Computed values

formula, system, functional, remark, result
"aqueous cleavage of the Si-C bond of SiF3-C≡CH (a cluster model of a low-k film, as made or after a plasma) by water", "model with 3 extra explicit waters, reacting associatively in pure water", DLPNO-CCSD(T)/CBS//B3LYP-D4 plus ωB97M-V/SMD solvation, "this method missed its lab check; no saddle was found, so a constrained structure stands in for it; in ωB97M-V/SMD it lies below a neighboring minimum, so is no barrier from that side", Gibbs free energy change at 25 °C from the separated reactants to transition state 1 (Si-O bond-forming step) 20.6 kJ/mol
wet-etch step in which HF in water breaks the In-P bond of the InP cluster model InCl2(H2O)-PH2, "3 additional explicit H₂O, etchant at 1 mol L⁻¹, path starting with binding of the new group at the metal center", ωB97M-V/C-PCM//B3LYP-D4, this method missed its lab check; includes the metal's uptake of water; the metal may hold too few waters, "Gibbs energy at 25 °C of the hydrogen-transfer transition state TS1 with respect to the infinitely separated reactants 51.3 kJ/mol; G(INT1) − G(separated reactants), intact bond, metal with no new group other than water, 25 °C -2.0 kJ/mol"
reaction of the HF2⁻ anion with SiF3–NHSi(CH3)3 (model compound for SiCN) that cleaves the Si–N linkage in water, "associative attack at 1 molar etchant, with 3 more water molecules included explicitly", ωB97M-V/C-PCM//B3LYP-D4, "this method missed its lab check; in ωB97M-V/SMD it lies below a neighboring minimum, so is no barrier from that side", "Gibbs energy of activation for TS1 measured from the separated reactants (Si-F formation and H transfer, 25 °C) 35.4 kJ/mol"
aqueous cleavage of the Si-N bond of Si(SiH3)3-NHSiH3 (a cluster model of silicon-rich nitride) by acid hydrolysis with H3O⁺, "associative attack at 1 molar etchant, with 3 more water molecules included explicitly", ωB97M-V/C-PCM//B3LYP-D4, "this method missed its lab check; no saddle was found, so a constrained structure stands in for it", Gibbs free energy change at 25 °C from the separated reactants to transition state 1 (Si-O bond-forming step) 43.0 kJ/mol
the aqueous cleavage of the Si-F bond of Si(SiH3)3-F (a cluster model of silicon after a halogen's etch) by water, "6 further explicit waters, in pure water, associative path", r2SCAN-D4/SMD//B3LYP-D4, "this method missed its lab check; in ωB97M-V/SMD it lies below a neighboring minimum, so is no barrier from that side", "Gibbs energy of activation for TS1 measured from the separated reactants (Si-O formation and H transfer, 25 °C) 47.8 kJ/mol"
aqueous cleavage of the Si-O bond of Si(CH3)2-O in the ring Si(CH3)2O(SiH2O) (a cluster model of a low-k organosilicate) by water (helped by H3PO4), "associative attack at 1 molar etchant, with 3 more water molecules included explicitly", ωB97M-V/SMD//B3LYP-D4, "this method missed its lab check; in ωB97M-V/SMD it lies below a neighboring minimum, so is no barrier from that side", Gibbs free energy change at 25 °C from the separated reactants to transition state 1 (Si-O bond-forming step) 34.8 kJ/mol
cleavage of the Ge–Ge bond in the Ge cluster model GeH(GeH3)2-GeH3 by aqueous NH2O⁻, "direct reaction in 1 M etchant without forming an adduct, 3 extra explicit solvent waters", r2SCAN-D4/SMD//B3LYP-D4, "this method missed its lab check; no saddle was found, so a constrained structure stands in for it; in ωB97M-V/SMD it lies below a neighboring minimum, so is no barrier from that side", ΔG‡ of the first step (concerted Ge–O formation and Ge–Ge cleavage) measured from the separated reactants at 25 °C 88.3 kJ/mol
the aqueous cleavage of the Si-Br bond of Si(SiH3)3-Br (a cluster model of silicon after a halogen's etch) by HF2⁻, "1 further explicit water, etchant at 1 mol/L, associative path", r2SCAN-D4/SMD//B3LYP-D4, "this method missed its lab check; no saddle was found, so a constrained structure stands in for it; in ωB97M-V/SMD it lies below a neighboring minimum, so is no barrier from that side; with so few waters the separated reactants lie too high, so the etchant seems too reactive", Gibbs free energy change at 25 °C from the separated reactants to transition state 1 (Si-F bond-forming step) 28.1 kJ/mol
"breaking of the Si-Ge bond in a cluster model of SiGe, SiF3-Ge(GeH3)3, on reaction with F⁻ in the aqueous phase", "associative attack at 1 molar etchant, with 3 more water molecules included explicitly", r2SCAN-D4/SMD//B3LYP-D4, "this method missed its lab check; no saddle was found, so a constrained structure stands in for it", Gibbs free energy change at 25 °C from the separated reactants to transition state 1 (Si-F bond-forming step) 30.5 kJ/mol
Zr–O bond cleavage in Zr(OH)3-OZr(OH)3 (ZrO2 cluster model) by two HF molecules in aqueous solution, "extra explicit H2O: 3, etchant: 1 mol/L, preassociated, pathway: metal binds incoming ligand first", PBE0-D3(BJ)/SMD//B3LYP-D4, "this method missed its lab check; includes the metal's uptake of water; the metal may hold too few waters; forms with a further bridge, which can be much lower, were left out", "Gibbs free energy change at 25 °C from the separated reactants to transition state 1 (Zr-F bond-forming step) -46.6 kJ/mol; ΔG of the second intermediate vs. separated reactants (bond intact, new ligand other than H2O on the metal, 25 °C) -105.7 kJ/mol; Gibbs free energy of TS3 (Zr-F bond formation) relative to the separated reactants at 25 °C -66.5 kJ/mol; ΔG of INT3 vs. separated reactants (bond intact, new ligand other than H2O on the metal, 25 °C) -148.6 kJ/mol"
silicon–hydrogen bond cleavage by the OH⁻ ion in water for silicon modeled as a Si(SiH3)2(OH)-H cluster, "associative attack at 1 molar etchant, with 3 more water molecules included explicitly", DLPNO-CCSD(T)/CBS//B3LYP-D4 plus ωB97M-V/SMD solvation, "this method missed its lab check; no saddle was found, so a constrained structure stands in for it", "Gibbs free energy change at 25 °C from the separated reactants to transition state 1 (Si-O bond-forming step) 36.6 kJ/mol; relative free energy of TS2 at 25 °C (Si-H cleavage, separated reactants taken as zero) 48.4 kJ/mol"
"reaction Si(OH)3-OAl(OH)2(H2O) + HF (aqueous Si–O cleavage, Al silicate cluster model)", "associative attack at 1 molar etchant, with 3 more water molecules included explicitly", ωB97M-V/SMD//B3LYP-D4, "this method missed its lab check; includes the metal's uptake of water; the metal may hold too few waters; forms with a further bridge, which can be much lower, were left out", Gibbs free energy change at 25 °C from the separated reactants to transition state 1 (Si-F bond-forming step) 22.2 kJ/mol; Gibbs energy change from the separated reactants to the first intermediate (adduct) at 25 °C 16.4 kJ/mol
"Si-C scission of SiF3-CH2OH by F⁻ in water, modelling a low-k film before or after plasma exposure", "associative attack at 1 molar etchant, with 3 more water molecules included explicitly", r2SCAN-D4/SMD//B3LYP-D4, "this method missed its lab check; no saddle was found, so a constrained structure stands in for it", Gibbs free energy change at 25 °C from the separated reactants to transition state 1 (Si-F bond-forming step) 20.1 kJ/mol
aqueous cleavage of the Si-C bond of SiF3-CH2SiH3 (a cluster model of SiC or SiCO) by OH⁻ with N(CH3)4⁺, "extra explicit H2O: 3, etchant: 1 mol/L, preassociated, mechanism: associative", r2SCAN-D4/SMD//B3LYP-D4, "this method missed its lab check; no saddle was found, so a constrained structure stands in for it", "Gibbs energy of activation for TS1 measured from the separated reactants (Si-O formation and H transfer, 25 °C) 32.3 kJ/mol"
reaction of the OH⁻ anion with Si(OSiH3)F2–OSiH3 (model compound for SiO2) that cleaves the Si–O linkage in water, "associative attack at 1 molar etchant, with 2 more water molecules included explicitly", LC-ωPBE-D3(BJ)/SMD//B3LYP-D4, this method missed its lab check, "Gibbs energy of activation for TS1 measured from the separated reactants (Si-O formation and H transfer, 25 °C) 29.8 kJ/mol; free energy ΔG of the reaction intermediate referenced to infinitely separated reactants (adduct, 25 °C) -58.4 kJ/mol; relative free energy of TS2 at 25 °C (Si-O cleavage, separated reactants taken as zero) 4.4 kJ/mol; product-complex free energy at 25 °C, referenced to the free reactants -53.1 kJ/mol"
Si-Si bond oxidation of SiH(OSiH3)(SiH3)-SiH3 (cluster model of silicon's native oxide) by H2O2 with NH3 in aqueous solution, "stepwise oxidation mechanism, with 3 additional explicit waters, etchant as a preformed complex at 1 M", ωB97M-V/SMD//B3LYP-D4, "this method missed its lab check; in ωB97M-V/SMD it lies below a neighboring minimum, so is no barrier from that side", "Gibbs energy of activation for TS1 measured from the separated reactants (Si-O formation and H transfer, 25 °C) 31.5 kJ/mol"
aqueous-phase oxidation of Ga(OH)2(H2O)-AsH2 (a model cluster for GaAs) with Cl2 at the Ga-As bond, "explicit solvation by 3 extra waters, 1 molar etchant, oxidation in more than one elementary step", r2SCAN-D4/SMD//B3LYP-D4, "this method missed its lab check; no saddle was found, so a constrained structure stands in for it; in ωB97M-V/SMD it lies below a neighboring minimum, so is no barrier from that side; includes the metal's uptake of water; the metal may hold too few waters", "relative free energy of transition state 1 from the separated reactants, As–Cl bond making and Cl–Cl bond breaking, 25 °C 13.5 kJ/mol"
"breaking of the Ti-O bond in a cluster model of TiO2, Ti(OH)3-OTi(OH)3, on reaction with Cl⁻ in the aqueous phase", "3 additional explicit H₂O, etchant at 1 mol L⁻¹, path starting with binding of the new group at the metal center", ωB97M-V/SMD//B3LYP-D4, "this method missed its lab check; includes the metal's uptake of water; the metal may hold too few waters; forms with a further bridge, which can be much lower, were left out", "Gibbs free energy change at 25 °C from the separated reactants to transition state 1 (Ti-Cl bond-forming step) 48.1 kJ/mol; G_rel of the intermediate after coordination of a new non-water ligand to the metal and before bond cleavage (25 °C, reference: separated reactants) 24.0 kJ/mol; relative free energy of TS2 at 25 °C (Ti-O cleavage, separated reactants taken as zero) 43.0 kJ/mol; product-complex free energy at 25 °C, referenced to the free reactants 39.2 kJ/mol"
reaction of the HF2⁻ anion with NbO(OH)2–ONbO(OH)2 (model compound for Nb2O5) that cleaves the Nb–O linkage in water, "3 additional explicit H₂O, etchant at 1 mol L⁻¹, path starting with binding of the new group at the metal center", r2SCAN-D4/SMD//B3LYP-D4, "this method missed its lab check; in ωB97M-V/SMD it lies below a neighboring minimum, so is no barrier from that side; includes the metal's uptake of water; the metal may hold too few waters; forms with a further bridge, which can be much lower, were left out", "Gibbs energy of activation for TS1 measured from the separated reactants (Nb-F formation and H transfer, 25 °C) -34.3 kJ/mol"
Ge–Si bond oxidation reaction between Ge(OH)3-SiH3 (cluster representation of SiGe) and the aqueous H2O2/HCl system, "stepwise oxidation mechanism, with 3 additional explicit waters, etchant as a preformed complex at 1 M", ωB97M-V/SMD//B3LYP-D4, "this method missed its lab check; no saddle was found, so a constrained structure stands in for it", "Gibbs energy of the first transition state relative to the separated reactants (Si-O forms, Ge-Si breaks and H transfer, 25 °C) 25.2 kJ/mol; ΔG(separated reactants → Si-O cleavage TS3) at 25 °C -6.6 kJ/mol"
"aqueous cleavage of the Zn-O bond of Zn(OH)(H2O)2-OIn(OH)2(H2O) (a cluster model of an oxide of In, Ga, Zn or Sn, such as IGZO or ITO) by HF with H3O⁺", "extra explicit H2O: 3, etchant: 1 mol/L, preassociated, pathway: metal binds incoming ligand first", LC-ωPBE-D3(BJ)/SMD//B3LYP-D4, "this method missed its lab check; includes the metal's uptake of water; the metal may hold too few waters; forms with a further bridge, which can be much lower, were left out", "Gibbs free energy change at 25 °C from the separated reactants to transition state 1 (Zn-F bond-forming step) -83.5 kJ/mol; relative free energy of TS2 at 25 °C (Zn-O cleavage, separated reactants taken as zero) -65.1 kJ/mol; product-complex free energy at 25 °C, referenced to the free reactants -84.3 kJ/mol"
"Ge-O bond breaking in the cluster Ge(GeH3)3-OGeH3, modelling the native oxide of germanium, by HCl in aqueous solution", "extra explicit H2O: 3, etchant: 1 mol/L, preassociated, mechanism: associative", LC-ωPBE-D3(BJ)/SMD//B3LYP-D4, "this method missed its lab check; no saddle was found, so a constrained structure stands in for it", "Gibbs free energy change at 25 °C from the separated reactants to transition state 1 (Ge-Cl bond-forming step) 26.2 kJ/mol; relative free energy of TS2 at 25 °C (Ge-O cleavage, separated reactants taken as zero) -7.7 kJ/mol"
"aqueous cleavage of the Ge-Ge bond of GeH-Ge at a corner of a ten-atom cage cut from germanium and capped with H, as on a (111) face (a cluster model of germanium) by F⁻", "direct reaction in 1 M etchant without forming an adduct, 3 extra explicit solvent waters", ωB97M-V/C-PCM//B3LYP-D4, "this method missed its lab check; no saddle was found, so a constrained structure stands in for it", ΔG‡ of the first step (concerted Ge–F formation and Ge–Ge cleavage) measured from the separated reactants at 25 °C 144.1 kJ/mol
aqueous cleavage of the Si-O bond of Si(CH3)(OH)2-OSiH3 (a cluster model of a low-k organosilicate) by water (helped by F⁻), "associative attack at 1 molar etchant, with 3 more water molecules included explicitly", PBE0-D3(BJ)/SMD//B3LYP-D4, "this method missed its lab check; no saddle was found, so a constrained structure stands in for it; in ωB97M-V/SMD it lies below a neighboring minimum, so is no barrier from that side", "Gibbs energy of activation for TS1 measured from the separated reactants (Si-O formation and H transfer, 25 °C) 79.1 kJ/mol"
wet-etch step in which H3PO4 in water breaks the In-O bond of the In2O3 cluster model InCl2(H2O)-OIn(OH)2(H2O), "3 additional explicit H₂O, etchant at 1 mol L⁻¹, path starting with binding of the new group at the metal center", LC-ωPBE-D3(BJ)/SMD//B3LYP-D4, "this method missed its lab check; in ωB97M-V/SMD it lies below a neighboring minimum, so is no barrier from that side; includes the metal's uptake of water; the metal may hold too few waters; forms with a further bridge, which can be much lower, were left out", "Gibbs energy of activation for TS1 measured from the separated reactants (In-O formation and H transfer, 25 °C) -67.3 kJ/mol"
cleavage of the Si–N bond in the cluster model Si(SiH3)2(NH2)–NHSiH3 of silicon-rich nitride by the anion HF2⁻ in water, "associative attack at 1 molar etchant, with 3 more water molecules included explicitly", r2SCAN-D4/SMD//B3LYP-D4, "this method missed its lab check; in ωB97M-V/SMD it lies below a neighboring minimum, so is no barrier from that side", "Gibbs free energy change at 25 °C from the separated reactants to transition state 1 (Si-F bond-forming step) 24.6 kJ/mol; ΔG(TS3, H transfer) vs. separated reactants at 25 °C -3.2 kJ/mol"
the aqueous cleavage of the Ge-O bond of Ge(OH)-OGeOH (a cluster model of GeO) by HCl, "3 further explicit waters, etchant at 1 mol/L, its parts already together, associative path", ωB97M-V/C-PCM//B3LYP-D4, "this method missed its lab check; no saddle was found, so a constrained structure stands in for it", Gibbs free energy change at 25 °C from the separated reactants to transition state 1 (Ge-O bond-forming step) 20.2 kJ/mol
the aqueous cleavage of the B-O bond of BF2-OSi(OH)3 (a cluster model of borosilicate glass) by HO2⁻ (keeping its O-O bond), "3 further explicit waters, etchant at 1 mol/L, associative path", ωB97M-V/C-PCM//B3LYP-D4, "this method missed its lab check; no saddle was found, so a constrained structure stands in for it", "first transition-state Gibbs energy referenced to infinitely separated reactants (boron–oxygen bond formation and 2 hydrogen transfers, 25 °C) -20.5 kJ/mol; ΔG(separated reactants → B-O cleavage TS3) at 25 °C -8.3 kJ/mol"
the aqueous oxidation of the Ge-Ge bond of Ge(GeH3)2(OH)-GeH3 (a cluster model of germanium) by peracetic acid with HF, "3 further explicit waters, etchant at 1 mol/L, its parts already together, multistep oxidation", ωB97M-V/SMD//B3LYP-D4, "this method missed its lab check; no saddle was found, so a constrained structure stands in for it", "Gibbs energy of activation for TS1 measured from the separated reactants (Ge-O formation and H transfer, 25 °C) 51.0 kJ/mol"
Si-Si bond oxidation by H2O2 in water (silicon cluster model SiH(SiH3)2-SiH3), "explicit solvation by 4 extra waters, 1 molar etchant, oxidation in more than one elementary step", ωB97M-V/C-PCM//B3LYP-D4, "this method missed its lab check; no saddle was found, so a constrained structure stands in for it", Gibbs free energy change at 25 °C from the separated reactants to transition state 1 (Si-O bond-forming step) 111.7 kJ/mol
aqueous oxidation of the Si-Si bond of SiH(OH)-SiH2 in the ring SiH(OH)(SiH2)3 (a cluster model of amorphous silicon) by H2O2, "explicit solvation by 3 extra waters, 1 molar etchant, oxidation in more than one elementary step", ωB97M-V/SMD//B3LYP-D4, "this method missed its lab check; in ωB97M-V/SMD it lies below a neighboring minimum, so is no barrier from that side", "Gibbs energy of activation for TS1 measured from the separated reactants (Si-O formation and H transfer, 25 °C) 57.7 kJ/mol"
the aqueous cleavage of the Si-Ge bond of Si(GeH3)(OH)2-GeH3 (a cluster model of SiGe) by HF with HCl, "3 further explicit waters, etchant at 1 mol/L, its parts already together, associative path", ωB97M-V/SMD//B3LYP-D4, this method missed its lab check, "Gibbs energy of activation for TS1 measured from the separated reactants (Si-F formation and H transfer, 25 °C) 47.0 kJ/mol; Gibbs energy change from the separated reactants to the first intermediate (adduct) at 25 °C 15.6 kJ/mol; ΔG(separated reactants → adduct Int2) at 25 °C 56.8 kJ/mol; ΔG(separated reactants → Si-Ge cleavage TS3) at 25 °C 69.7 kJ/mol; ΔG(INT3) vs. separated reactants (bond broken, new group on the center, 25 °C) 56.4 kJ/mol"